Calculated properties

LC-ωPBE-D3(BJ)/SMD//B3LYP-D4 gives the aqueous Ge–Si oxidation reaction between H2O2 and the Ge(SiH3)2(OH)–SiH3 molecular cluster model of SiGe (with 3 extra water molecules treated explicitly, 1 mol L⁻¹ etchant, oxidation via a multistep mechanism) (remark: this method missed its lab check; no saddle was found, so a constrained structure stands in for it) a ΔG(separated reactants → Ge-Si cleavage TS3) at 25 °C of 85.3 kJ/mol.

PBE0-D3(BJ)/SMD//B3LYP-D4 gives aqueous-phase Si–Sb bond cleavage of SiF3–SbH2 by the OH⁻ anion (cluster model of Si doped with Sb) (associative attack at 1 molar etchant, with 3 more water molecules included explicitly) (remark: this method missed its lab check; in ωB97M-V/SMD it lies below a neighboring minimum, so is no barrier from that side) a Gibbs free energy of TS3 (H transfer) relative to the separated reactants at 25 °C of -43.5 kJ/mol.

r2SCAN-D4/SMD//B3LYP-D4 predicts that the aqueous cleavage of the Si-N bond of Si(CH2SiH3)(OH)2-NHSiH3 (a cluster model of SiCN) by F⁻ with NH4⁺ (3 further explicit waters, etchant at 1 mol/L, its parts already together, associative path) (remark: this method missed its lab check; in ωB97M-V/SMD it lies below a neighboring minimum, so is no barrier from that side) has a Gibbs free energy of TS3 (H transfer) relative to the separated reactants at 25 °C of 22.3 kJ/mol and a free energy of the Si–N bond-breaking transition state TS4 relative to the isolated reactants at 25 °C of 27.9 kJ/mol.

LC-ωPBE-D3(BJ)/SMD//B3LYP-D4 gives the aqueous cleavage of the Ge-Ge bond of Ge(OGeH3)2(GeH3)-GeH3 (a cluster model of germanium under its native oxide) by HF2⁻ (microsolvated by 3 additional H2O, c(etchant) = 1 mol/L, direct path without an adduct) (remark: this method missed its lab check; in ωB97M-V/SMD it lies below a neighboring minimum, so is no barrier from that side) a Gibbs free energy of TS3 (H transfer) relative to the separated reactants at 25 °C of 123.2 kJ/mol.